Calculated properties

| compound | symmetry | case | method | remark | result |
|---|---|---|---|---|---|
| TiO$_2$(001) (anatase, hydroxylated, terminal OH at 4.7 nm⁻²) | - | C atom (in C5H9N2, which has no bond to the surface; bonded to H, C and N; one of 2 alike) of reacted 1,3-dimethylimidazol-2-ylidene (turned into C5H9N2 (with H from the slab, with no bond to the surface)), coverage 0.78 per nm² | PBEsol ΔSCF on r²SCAN+rVV10 geometries | the real surface's full reconstruction is left out; other products may be lower | C 1s BE (vs. E$_{vac}$ of the adsorbate-free surface, one-point calibration to experiment) 292.38 eV |
| Ti$_3$AlC(001)/m-HfO$_2$(001)/Ti$_3$AlC(001) MIM structure | - | O atom (bonded to 1 Al at 1.90 Å and 2 Hf at 2.00 to 2.12 Å; 2.7 Å from the defect's centre; 1.9 Å into the monoclinic HfO2(001) from the electrode's outer plane) at a Ti vacancy (in the electrode's outer plane) in a stack | r²SCAN ΔSCF | atoms' shifts narrowly missed their lab check; one small model of the interface; atoms move off their sites; the stack's own moments are left out | O 1s CLS vs. the same atom with the defect absent 0.29 eV |
| gas-phase ion-pair formation e⁻ + PH2(hmds) → PH(hmds)⁺ + H⁻ + e⁻ | - | hmds: bis(trimethylsilyl)amido | PBE0-D3(BJ)//ωB97X-D3(BJ) | not checked against measurements | thermochemical onset at 0 K 8.94 eV |
| Al1 C1 Ti2 | P6$_3$/mmc | Au hopping between interstitial positions | optB86b-vdW on r²SCAN geometries | not checked against measurements | migration energy in the (001) plane 0.25 eV; upper bound on the migration barrier for three-dimensional diffusion 8.42 eV; dissolution energy of Au at the rate-limiting saddle point (reference: bulk gold) 0.44 eV |
| Ni(CH3N(CH3)CH2C(CH3)O)(dmap) adsorbed on Al-terminated NiAl(100) | - | dmap: 1-dimethylamino-2-propoxide | rev-vdW-DF2 | this method missed its lab check; close to its periodic image, so may depend on the cell's size | E$_{form}$ (ref. Ni(s), CH$_4$(g), H$_2$O(g), NH$_3$(g), H$_2$(g)) 4.61 eV |
| single interstitial Co atom in a-GeO$_2$ | - | charge +1, mean over cells' lowest sites | r²SCAN | this method missed its lab check; a learned potential made the glass | shortest interatomic distance from Co 2.03 angstrom |
| Sb-substituted AlN in the layered hexagonal phase, kept flat, with Sb at 4.17% cation-site occupancy | - | stress-free, one quasi-random Al46Sb2N48 cell | r²SCAN+rVV10 | - | average volume per cation 19.99 Å^3; unit-cell c/a ratio 1.263 |
| hydroxylated monoclinic ZrO$_2$($\bar{1}$11) slab carrying 4.5 bridging OH groups per square nanometer | - | band of the bend of OH bonded to Hf and two Zr (the higher in wavenumber of 2 such; one mode per cell) at the reacting site before the step O-H* + O-HfCl3* → (O)2HfCl2* + HCl (earlier: HfCl4 binds at O-H and loses Cl as HCl), 1.3 nm² cell | PBEsol | not checked against measurements | IR intensity per cell from the dynamic dipole normal to the surface 37 km/mol |
| NH$_2$/NH-terminated a-Si$_3$N$_4$ (4.3 NH$_2$ nm⁻², 4.3 NH nm⁻²) | - | C atom (in C11H20O2; bonded to 4 C; C-C 1.53 to 1.57 Å) of reacted 2,2,6,6-tetramethyl-3,5-heptanedione (enol) (inserted into a surface Si-N bond), coverage 0.43 per nm² | PBEsol ΔSCF on r²SCAN+rVV10 geometries | its lab check passed, but had no case like this; one small patch, and a learned potential made the glass; the surface is metastable, as it has a lower form; other products may be lower | C 1s BE (vs. E$_{vac}$ of the adsorbate-free surface, one-point calibration to experiment) 289.15 eV |
| transformation of CH$_3$C(O)OOH plus GeF(OH)$_2$(GeH$_3$) into CH$_3$COOH plus GeF(OH)$_2$(OGeH$_3$) under aqueous conditions | - | undissociated molecules at 1 mol/L in pure water, no explicit solvent | DLPNO-CCSD(T)/CBS//B3LYP-D4 plus ωB97M-V/SMD solvation | checked against only a few measurements | free energy of reaction ΔG$_r$ (T = 25 °C) -362.9 kJ/mol |
| amorphous 3:2:1 indium-gallium-zinc oxide | - | O atom (bonded to 1 In and 2 Ga; 3.83 Å from the defect) at interstitial H (charge +1; as a hydroxyl; nearest metals Zn at 2.4 Å, In at 2.6 Å, Zn at 2.8 Å, Ga at 3.2 Å and Ga at 3.4 Å) | r²SCAN | such values missed their lab check; a learned potential made the glass; the sign means little, as η is near 1 | ¹⁷O C_Q 4.19 MHz; quadrupolar asymmetry 0.94 |
| a-GaZnO (Ga:Zn = 1:1) | - | Ga atom (bonded to 5 O; 2.27 Å from the defect) at interstitial H (charge +1; as a hydroxyl; nearest metals Zn at 2.2 Å, Ga at 2.3 Å, Zn at 2.4 Å, Zn at 2.6 Å and Ga at 2.6 Å) | LAK on r²SCAN geometries | such values missed their lab check; a learned potential made the glass | ⁷¹Ga QCC (C_Q) -10.4 MHz |
| bare amorphous InGaZnO4 | - | one impact of a neutral 25 eV Ar atom, incident along the normal, on a line that passes 1.57 Å from Ga 1.9 Å below the top and 1.76 Å from O 2.2 Å below the top, slab at 0 K, depths below the host's highest atom, negative above it | r²SCAN molecular dynamics | one trajectory, not a mean; a learned potential made the glass | projectile kinetic energy at 1.2 fs 25.02 eV; projectile kinetic energy at 7.1 fs 24.98 eV; projectile kinetic energy at 13 fs 24.81 eV; projectile kinetic energy at 19 fs 24.18 eV; projectile kinetic energy at 25.1 fs 21.71 eV; projectile kinetic energy at 30.3 fs 18.94 eV |
| H interstitial near the o-Hf$_{0.5}$Zr$_{0.5}$O$_2$(100)/a-SiO$_2$ interface | - | 6.2 Å into the orthorhombic Hf0.5Zr0.5O2 from interface 2, bonded to 1 O at charge +1, bonded to 1 Hf + 1 Zr at charge -1 | HSE06 | one site in one model; the H stays a proton, with its electrons on the stack's own atoms | net spin moment, q = 0 1 Bohr magnetons; minimum bond length at the H atom (H–O bond), charge state 0 1.004 angstrom; IAO charge of the H atom, charge state 0 0.30 e; largest atomic Hirshfeld spin population, on Zr, charge state 0 0.41 Bohr magnetons |
| fluorinated wurtzite ZnO(10$\bar{1}$0) (F coverage 11.9 nm⁻²) | - | C atom (in C5H7O2; bonded to 3 H and C; one of 2 alike) of reacted acetylacetone (enol) (split into C5H7O2 (on Zn) and H (on O)), coverage 0.75 per nm² | r²SCAN ΔSCF on r²SCAN+rVV10 geometries | its lab check passed, but had no case like this; the surface is metastable, as it has a lower form; other products may be lower | C 1s BE (vs. E$_{vac}$ of the adsorbate-free surface, one-point calibration to experiment) 290.92 eV |
| m-HfO$_2$ | - | Ba$_{Hf}$-W$_{Hf}$, charge +1, spin 1/2, about C1 symmetry, nucleus: O with 3 Hf at 2.05 to 2.12 Å, 2.65 Å from the atom with the most spin | PBEsol on HSE06 geometries | a lower, rearranged state exists | Fermi contact hyperfine coupling a$_{iso}$ of ¹⁷O -5.23 MHz; ¹⁷O anisotropic HFCC A$_{aniso}$ (A∥ = A$_{iso}$ + 2A_aniso) -5.69 MHz; quadrupolar coupling constant χ of oxygen-17 -0.49 MHz; atomic spin population (Voronoi partitioning) 0.035 electrons |